Simulation summary

Compound, Case, Theory, Remark, O-O bond length [Å], "Highest harmonic wavenumber of the defect's atoms, with the host held [cm-1]", Mean Bader charge of that O [e]
interstitial O2 in a-InGaZnO4 (cooling rate 270 K/ps), "charge -2, as a peroxide ion, with O bonded to Zn at 2.08 Å, In at 2.21 Å, and O bonded to Zn at 2.06 Å, Zn at 2.11 Å, Ga at 2.13 Å", DFT (r2SCAN), a learned potential made the glass, 1.490, 820, -0.69
an interstitial O2 molecule in amorphous In-Ga-Zn oxide (In:Ga:Zn = 3:2:1), "charge -1, as a superoxide ion, with O bonded to Zn at 2.17 Å, and O bonded to In at 2.31 Å", DFT (r2SCAN), a learned potential made the glass, 1.334, 1157, -0.41
an interstitial O2 molecule in amorphous In-Ga-Zn oxide (In:Ga:Zn = 2:1:3), "charge 0, as a triplet O2 molecule, with O bonded to Zn at 2.32 Å, and O bonded to Zn at 2.35 Å", DFT (r2SCAN), a learned potential made the glass, 1.232, 1378, -0.14
"STHs (O-O peroxide defect, q = +2) in a-In-Zn-O (In/Zn = 5/1)", "charge +2, as a peroxide ion, with O bonded to Zn at 1.98 Å, In at 2.46 Å, In at 2.64 Å, and O bonded to In at 2.18 Å, In at 2.32 Å", DFT (r2SCAN), a learned potential made the glass, 1.493, 823, -0.69
interstitial molecular O2 in amorphous In-Ga-Zn-O with In:Ga:Zn of 2:1:2, "charge -2, as a peroxide ion, with O bonded to Zn at 2.14 Å, In at 2.28 Å, In at 2.62 Å, and O bonded to Zn at 1.96 Å, Ga at 2.06 Å", DFT (r2SCAN), a learned potential made the glass; in a larger cell the conduction band may take its electrons, 1.484, 866, -0.69
interstitial molecular O2 in amorphous In-Ga-Zn-O with In:Ga:Zn of 3:1:1, "defect charge state 0, spin-1 O2 molecule, neither O metal-bound", DFT (r2SCAN), a learned potential made the glass, 1.214, 1496, -0.08
interstitial molecular O2 in amorphous In-Ga-Zn-O with In:Ga:Zn of 3:1:2, "charge 0, as a triplet O2 molecule, with O bonded to In at 2.64 Å, and O bonded to In at 2.53 Å, In at 2.59 Å", DFT (r2SCAN), a learned potential made the glass, 1.226, 1422, -0.15
molecular O2 interstitial defect in amorphous InZnO (In/Zn = 1/1), "defect charge state 0, spin-1 O2 molecule, neither O metal-bound", DFT (r2SCAN), a learned potential made the glass, 1.223, 1450, -0.12
interstitial molecular O2 in amorphous In-Ga-Zn-O with In:Ga:Zn of 1:3:2, "charge -2, as a peroxide ion, with O bonded to Zn at 1.99 Å, In at 2.25 Å, and O bonded to Ga at 1.89 Å, In at 2.26 Å", DFT (r2SCAN), a learned potential made the glass, 1.480, 874, -0.70
self-trapped holes (a peroxide at charge +2) in amorphous In2O3, "charge +2, as a peroxide ion, with O bonded to In at 2.22 Å, In at 2.33 Å, In at 2.63 Å, and O bonded to In at 2.17 Å, In at 2.19 Å, In at 2.38 Å", DFT (r2SCAN), a learned potential made the glass; the holes would rather be in the valence band, 1.533, 790, -0.72
O at an interstitial site in amorphous In-Ga oxide (In:Ga = 1:5 at. ratio), "charge 0, as a peroxide ion, with O bonded to Ga at 1.99 Å, Ga at 2.07 Å, and O bonded to Ga at 1.88 Å, Ga at 2.34 Å", DFT (r2SCAN), a learned potential made the glass, 1.502, 875, -0.73
O at an interstitial site in amorphous In-Ga oxide (In:Ga = 3:1 at. ratio), "charge 0, as a peroxide ion, with O bonded to In at 2.16 Å, In at 2.25 Å, In at 2.45 Å, and O bonded to Ga at 2.01 Å, In at 2.10 Å", DFT (r2SCAN), a learned potential made the glass, 1.453, 926, -0.70
O at an interstitial site in amorphous Ga-Zn oxide (Ga:Zn = 5:1 at. ratio), "charge 0, as a peroxide ion, with O bonded to Ga at 1.94 Å, Ga at 2.27 Å, and O bonded to Ga at 1.92 Å, Zn at 2.25 Å, Ga at 2.32 Å", DFT (r2SCAN), a learned potential made the glass, 1.467, 914, -0.71